Computed values

DFT (PBEsol) gives the (11-20) face of InGaZnO4 (No. 160) (6.6 Å film) an ionization energy of 6.38 eV.
DFT (PBEsol) gives the (0001) face of α-Ga2O3 (No. 167) (6.7 Å film) an ionization energy of 7.21 eV.